chlorine diffusion along the Σ5 (310)[001] symmetric tilt grain boundary in fcc rhodium / r²SCAN (remark: this method missed its lab check; may depend on the cell's width) / Cl interstitial(cy) migration barrier along [001]: 0.96 eV